DFT results

compound & symmetry & theory & result \\
\hline
Cu$_2$FeNi & No. 99 & LDA & near-Fermi-level density of states (DOS, window half-width ≈ 0.2 eV) 0.699 states/eV per atom; mean carrier speed at the Fermi energy 3.756 10⁵ m/s; spin polarisation in the vicinity of the Fermi level -33.81 %; largest local spin magnetic moment μ$_{spin}$ 2.228 μ_B; MAE per atom (> 0 for easy axis) 0.038 meV/atom; magnetocrystalline anisotropy energy per unit volume (positive values favor an easy axis) 0.566 MJ/m³ \\
Ti3SiC & Cmcm & optB88-vdW & near-Fermi-level density of states (DOS, window half-width ≈ 0.2 eV) 0.643 states/eV per atom \\
Au4Ag4Pb & I4/mmm & LDA & near-Fermi-level density of states (DOS, window half-width ≈ 0.2 eV) 0.286 states/eV per atom \\
FeGe$_2$YZr & No. 12 & rev-vdW-DF2 & near-Fermi-level density of states (DOS, window half-width ≈ 0.2 eV) 0.705 states/eV per atom \\